{"formula": "AlMe2(OPri) on bare Al(111)", "case": "coverage 0.91 per nm², intact", "xc": "r2SCAN+rVV10", "shortest adsorbate–surface O–Al distance [Å]": 1.87, "largest change in d(Al–O) from the free to the adsorbed molecule [Å]": 0.149, "largest change in d(C–O) from the free to the adsorbed molecule [Å]": 0.043, "largest change in d(Al–C) from the free to the adsorbed molecule [Å]": 0.034}